| Crystal | Symmetry | Theory | Calculated band gap [eV] |
|---|---|---|---|
| hexagonal CaPt2Si | P6_222, hexagonal | r²SCAN | 0.0 |